Computed values

Crystal & Space group & System & Functional & Remark & Result \\
\hline
Cs$_2$CuAuCl$_6$ & I4/mmm, no. 139 & F incorporated on the Cl sublattice (next to 1 Au), substituted fraction x = 1/18 & r²SCAN & - & substitutional energy -0.99 eV \\
BaPdInGa(11$\bar{2}$0) slab & R3m, no. 160 & 4.5 Å thin film & HSE & doubtful: it includes the strain energy of another functional's geometry & surface energy γ 0.65 J/m2 \\
Pt$_5$SSe$_5$Te$_4$ & P3m1, no. 156 & Sb incorporated on the Se sublattice (site 4 of 5), substituted fraction x = 1/15 & r2SCAN+D3(BJ) & - & unit cell dimension a 3.856 angstrom; unit-cell parameter c 25.80 angstrom; average distance from the dopant site to its 3 nearest neighbors 2.664 angstrom; lattice volume change on a per-atom basis 0.181 % \\
EuSnF$_7$(100) slab & P2$_1$, no. 4 & 11.8 Å thin film & r²SCAN & - & CBM depth below vacuum 8.15 eV \\
Sc3Pd2Cu & P-3m1 & (10-10) surface, 8.0 Å film & r2SCAN+SOC & doubtful: it includes the strain energy of another functional's geometry & surface energy γ 1.46 J/m2 \\
NiAg8In5 & Pm & neutral In vacancy (site 5 of 5), 28-atom cell, from the pure elements & r²SCAN & - & energy of formation 0.68 eV \\
Au$_2$Al(110) slab & Cmc2$_1$, no. 36 & 9.6 Å thin film & HSE & doubtful: it includes the strain energy of another functional's geometry & surface energy γ 0.99 J/m2 \\
Ti5Rh4Pt & P4/mmm & - & PET-OMat-S (machine-learned potential) & without LO-TO splitting & maximum zone-center phonon frequency (no LO-TO splitting) 275 cm^-1 \\
Ta$_2$PtPd$_4$(100) slab & C2/m, no. 12 & 8.9 Å thin film & DFT-LDA & - & D(E) averaged from about 0.2 eV below to about 0.2 eV above E$_F$ 0.701 states/eV per atom \\
KAgF$_4$ & I4/mcm, no. 140 & O incorporated on the F sublattice, with 12.5% oxygen & SCAN & - & calculated max. energy gap near E$_F$ 3.587 eV; calculated electronic gap between occupied and empty levels 1.535 eV \\
KBaSb & P6$_3$/mmc, no. 194 & - & AM05 & doubtful & electron effective mass m* 0.26 m0 \\
Ba2GaSn6 & Fm-3m & (110) surface, 7.2 Å film & GGA-PBEsol & doubtful & D(E) averaged from about 0.2 eV below to about 0.2 eV above E$_F$ 0.506 states/eV per atom \\